DFT results

Ba3Fe2O6 in I4/mmm was studied in PET-OMat-S (machine-learned potential) (remark: without LO-TO splitting), where its highest phonon wavenumber at q = 0 (without LO–TO splitting) equals 576 1/cm.
Within DFT-r2SCAN, HfTi3Si4 in Pm (-1% biaxial strain in the (001) plane) is found to have an electronic DOS in a window of about ±0.2 eV centered on the Fermi energy of 0.258 states/eV per atom.
rhombohedral C7Si6Sn in R3m was studied in DFT-PBEsol, where its cell parameter a equals 3.149 Å, its c-axis length equals 54.29 Å, its density equals 3.968 g cm⁻³ and its average nearest-neighbor distance ⟨dNN⟩ equals 1.895 Å.
Within DFT-PBEsol, rhombohedral BBe2F2KO3 in R32 (under 5 GPa) is found to have a volumetric strain of -16.29 %.
Experiment gives unstrained C (phase not stated) a band gap of 5.48 eV (0 K, indirect). Within HSE06@PBE, lonsdaleite (C) in P63/mmc (-1% biaxial strain in the (0001) plane) is found to have a calculated energy gap of 4.25 eV.
Within PBE+D3(BJ), monoclinic ordered WS1.25Te0.75 in Pm (under 3 GPa) is found to have a calculated energy gap of 0.30 eV.
BaSrHfZrO6 in Pmmm was studied in DFT-PBEsol, where its average volume per atom equals 14.2 A^3/atom.
Within DFT-PBE, SrCaO2 in R-3m is found to have an elastic tensor component C33 of 180.4 GPa, an elastic tensor component C44 of 62.30 GPa, a Poisson's ratio (Hill) of 0.224, a polycrystalline longitudinal sound velocity of 6.492 km/s, a transverse sound velocity vt of the polycrystalline aggregate of 3.872 km/s and a θD from the mean sound velocity of 505.8 K.